Calculated properties

## Cu<sub>2</sub>ZnSiTe<sub>4</sub>(001) (I-42m) deposited on NdOBr(001) (P4/nmm)
r2SCAN+rVV10 results
work of separation: 0.391 J/m2
d<sub>min</sub> (film–substrate): 2.72 angstrom
interface dipole barrier: 0.316 eV

## In0.75Ga0.25As0.9375P0.0625/InAs on InAs(001)
HSE06 with spin–orbit coupling results
conduction-band offset (InAs minus In<sub>0.75</sub>Ga<sub>0.25</sub>As<sub>0.9375</sub>P<sub>0.0625</sub>): -0.0446 eV
valence-band offset (In<sub>0.75</sub>Ga<sub>0.25</sub>As<sub>0.9375</sub>P<sub>0.0625</sub> minus InAs): 0.0651 eV
calculated bandgap of In<sub>0.75</sub>Ga<sub>0.25</sub>As<sub>0.9375</sub>P<sub>0.0625</sub>: 0.279 eV
calculated bandgap of InAs: 0.300 eV

## F-43m BeS(110) on I222 Ag2BaSnS4(001)
r2SCAN+rVV10 results
work of separation: 0.284 J/m2
d<sub>min</sub> (film–substrate): 2.25 angstrom
interface dipole barrier: 0.454 eV

## CaSi on a Si(110) substrate
r2SCAN with HSE06 band edges results
φ<sub>Bn</sub>: 0.530 eV
φ<sub>Bp</sub>: 0.589 eV

## interface of AlAs with In<sub>0.5625</sub>Al<sub>0.1875</sub>Ga<sub>0.25</sub>As, (001) orientation, at the in-plane lattice constant of AlAs<sub>0.8125</sub>Sb<sub>0.1875</sub>
HSE06 with spin–orbit coupling results
conduction-band offset (In<sub>0.5625</sub>Al<sub>0.1875</sub>Ga<sub>0.25</sub>As minus AlAs): -0.419 eV
valence-band offset (AlAs minus In<sub>0.5625</sub>Al<sub>0.1875</sub>Ga<sub>0.25</sub>As): -0.499 eV
calculated bandgap of AlAs: 1.84 eV
calculated bandgap of In<sub>0.5625</sub>Al<sub>0.1875</sub>Ga<sub>0.25</sub>As: 0.927 eV

## NbN(100) (Fm-3m) deposited on SrCaSn(100) (Pnma)
r2SCAN+rVV10 results
d<sub>min</sub> (film–substrate): 2.41 angstrom
interface dipole barrier: 0.890 eV

## Ga<sub>4</sub>BiAs<sub>3</sub> in P-43m
r2SCAN+rVV10 results
cell volume per atom: 24.6 A^3/atom

## RuSb<sub>2</sub>(010) (Pnnm) deposited on ScNiSb(110) (F-43m)
r2SCAN+rVV10 results
work of separation: 1.80 J/m2
d<sub>min</sub> (film–substrate): 2.48 angstrom
interface dipole barrier: 0.708 eV

## Dy3Ni6Si2 in Im-3m
r2SCAN meta-GGA results
cell volume per atom: 15.0 A^3/atom

## BaAg<sub>2</sub>(011) (Imma) deposited on LaGaO<sub>3</sub>(100) (Pnma)
r2SCAN+rVV10 results
remark: this method failed a lab check: work of separation
work of separation: 1.18 J/m2

## Sm<sub>2</sub>O<sub>2</sub>S(01-11) (P-3m1)/GaN(11-20) (P6<sub>3</sub>mc) interface
r2SCAN+rVV10 with HSE06 band edges results
remark: 4f levels left out
valence-band offset (Sm<sub>2</sub>O<sub>2</sub>S minus GaN): -0.371 eV
conduction-band offset (Sm<sub>2</sub>O<sub>2</sub>S minus GaN): 0.362 eV

## TiW<sub>7</sub> in P4/mmm
the RPA on formation and cohesion (on r2SCAN's orbitals) results
RPA cohesive energy: 7.99 eV per atom

## TiSe<sub>2</sub>(0001) (P-3m1) deposited on Ti<sub>2</sub>AlN(0001) (P6<sub>3</sub>/mmc)
r2SCAN+rVV10 results
work of separation: 2.53 J/m2
d<sub>min</sub> (film–substrate): 2.44 angstrom
ΔΦ (TiSe<sub>2</sub> relative to Ti<sub>2</sub>AlN): 0.661 eV

## SrHCl(001) (P4/nmm) deposited on Ca<sub>4</sub>Sb<sub>2</sub>O(001) (I4/mmm)
r2SCAN+rVV10 results
work of separation: 0.337 J/m2
d<sub>min</sub> (film–substrate): 2.91 angstrom
interface dipole barrier: -0.475 eV

## Cu<sub>2</sub>ZnSnSe<sub>4</sub>(100) (I-4)/Si(110) (Fd-3m) interface
r2SCAN+rVV10 with HSE06 band edges results
valence-band offset (Cu<sub>2</sub>ZnSnSe<sub>4</sub> minus Si): -0.0160 eV
conduction-band offset (Cu<sub>2</sub>ZnSnSe<sub>4</sub> minus Si): -0.369 eV

## HfSiO<sub>4</sub>(110) (I4<sub>1</sub>/amd) deposited on Ca<sub>2</sub>Ge(100) (Pnma)
r2SCAN+rVV10 results
work of separation: 0.820 J/m2
d<sub>min</sub> (film–substrate): 2.25 angstrom
interface dipole barrier: 1.26 eV

## interface of In<sub>0.375</sub>Al<sub>0.25</sub>Ga<sub>0.375</sub>As with In<sub>x</sub>Ga<sub>1−x</sub>As (x = 0.375), (001) orientation, at the in-plane lattice constant of InP
HSE06 with spin–orbit coupling results
conduction-band offset (In<sub>0.375</sub>Ga<sub>0.625</sub>As minus In<sub>0.375</sub>Al<sub>0.25</sub>Ga<sub>0.375</sub>As): -0.261 eV
valence-band offset (In<sub>0.375</sub>Al<sub>0.25</sub>Ga<sub>0.375</sub>As minus In<sub>0.375</sub>Ga<sub>0.625</sub>As): -0.135 eV
calculated bandgap of In<sub>0.375</sub>Al<sub>0.25</sub>Ga<sub>0.375</sub>As: 0.997 eV
calculated bandgap of In<sub>0.375</sub>Ga<sub>0.625</sub>As: 0.602 eV

## L12 YAl<sub>3</sub> (210) in Pm-3m
r2SCAN meta-GGA results
surface formation energy: 1.17 J/m2

## Ti<sub>3</sub>TaC<sub>4</sub> in Pm-3m
r2SCAN meta-GGA results
ρ: 7.43 g cm⁻³
energy above the lowest-energy combination of other phases: 0 meV/atom
cohesive energy E<sub>c</sub>: 7.52 eV per atom
Fermi-level density of states: 0.21 per eV per atom

## Sr<sub>2</sub>SnS<sub>4</sub>(010) (Ama2)/Ge(110) (Fd-3m) interface
r2SCAN+rVV10 with HSE06 band edges results
valence-band offset (Sr<sub>2</sub>SnS<sub>4</sub> minus Ge): -1.79 eV
conduction-band offset (Sr<sub>2</sub>SnS<sub>4</sub> minus Ge): 1.12 eV

## Pd<sub>3</sub>Te<sub>2</sub>(110) (Cmcm) deposited on Cs<sub>2</sub>HgO<sub>2</sub>(101) (I4/mmm)
r2SCAN+rVV10 results
d<sub>min</sub> (film–substrate): 2.20 angstrom
interface dipole barrier: 2.75 eV

## SrBi<sub>2</sub>Ta<sub>2</sub>O<sub>9</sub>(100) (Cmc2<sub>1</sub>) with a W(110) (Im-3m) overlayer
r2SCAN+rVV10 with HSE06 band edges results
remark: this method failed a lab check: a barrier's change between two metals on one substrate
φ<sub>Bn</sub>: 0.975 eV
φ<sub>Bp</sub>: 2.76 eV

## Tm<sub>2</sub>O<sub>2</sub>S(0001) (P-3m1)/Si(100) (Fd-3m) interface, coincidence cell 2
r2SCAN+rVV10 with HSE06 band edges results
remark: 4f levels left out
valence-band offset (Tm<sub>2</sub>O<sub>2</sub>S minus Si): -2.31 eV
conduction-band offset (Tm<sub>2</sub>O<sub>2</sub>S minus Si): 0.711 eV

## Fm-3m Ag(110) on P2/c MgWO4(110), fit 3
r2SCAN+rVV10 results
remark: this method failed a lab check: work of separation
work of separation: 0.701 J/m2

## interface of Zn<sub>0.375</sub>Cd<sub>0.625</sub>S<sub>0.4375</sub>Te<sub>0.5625</sub> with Hg<sub>0.6875</sub>Zn<sub>0.3125</sub>S<sub>0.375</sub>Te<sub>0.625</sub>, (001) orientation, at the in-plane lattice constant of ZnTe
HSE06 with spin–orbit coupling results
conduction-band offset (Hg<sub>0.6875</sub>Zn<sub>0.3125</sub>S<sub>0.375</sub>Te<sub>0.625</sub> minus Zn<sub>0.375</sub>Cd<sub>0.625</sub>S<sub>0.4375</sub>Te<sub>0.5625</sub>): -0.738 eV
valence-band offset (Zn<sub>0.375</sub>Cd<sub>0.625</sub>S<sub>0.4375</sub>Te<sub>0.5625</sub> minus Hg<sub>0.6875</sub>Zn<sub>0.3125</sub>S<sub>0.375</sub>Te<sub>0.625</sub>): -0.356 eV
calculated bandgap of Zn<sub>0.375</sub>Cd<sub>0.625</sub>S<sub>0.4375</sub>Te<sub>0.5625</sub>: 1.45 eV
calculated bandgap of Hg<sub>0.6875</sub>Zn<sub>0.3125</sub>S<sub>0.375</sub>Te<sub>0.625</sub>: 0.358 eV

## GeI<sub>2</sub>/PdS<sub>2</sub> van der Waals heterostructure
r2SCAN+rVV10 results
interlayer binding energy: 12.3 meV/Å²
d<sub>interlayer</sub>: 3.45 angstrom
interfacial dipole step ΔV: -0.0666 eV

## CdCN<sub>2</sub>(01-12) (R-3m) deposited on SrTiO<sub>3</sub>(100) (Pm-3m)
r2SCAN+rVV10 results
work of separation: 1.08 J/m2
d<sub>min</sub> (film–substrate): 2.21 angstrom
interface dipole barrier: -0.486 eV

## V on an AlP(110) substrate
r2SCAN meta-GGA results
interfacial energy: 0.290 J/m2

## Ia-3 AgSbF6(100) on Pm-3m BaSnO3(100)
r2SCAN+rVV10 with HSE06 band edges results
valence-band offset (AgSbF<sub>6</sub> minus BaSnO<sub>3</sub>): -0.137 eV
conduction-band offset (AgSbF<sub>6</sub> minus BaSnO<sub>3</sub>): 0.614 eV

## Ni<sub>3</sub>S<sub>2</sub>(10-11) (R32) deposited on SrTiO<sub>3</sub>(100) (Pm-3m)
r2SCAN+rVV10 results
remark: this method failed a lab check: work of separation
work of separation: 1.11 J/m2

## InGaN<sub>2</sub>(010) (Pmc2<sub>1</sub>) [wurtzite (10-10)] with a NiSi<sub>2</sub>(111) (Fm-3m) overlayer
r2SCAN+rVV10 with HSE06 band edges results
remark: this method failed a lab check: a barrier's change between two metals on one substrate
φ<sub>Bn</sub>: -0.256 eV
φ<sub>Bp</sub>: 1.85 eV

## PbS(100) (Fm-3m) deposited on Si(110) (Fd-3m), coincidence cell 2
r2SCAN+rVV10 results
work of separation: 1.17 J/m2
d<sub>min</sub> (film–substrate): 2.14 angstrom
interface dipole barrier: -1.04 eV